HSE run on ordered Ba0.5Sr0.5SnF6 (R-3m, no. 166) (remark: doubtful: the cell and its end members may not have kept one structure) finished: energy relative to the composition-weighted average of BaSnF6 and SrSnF6 in their R-3m forms = -0.151 meV/atom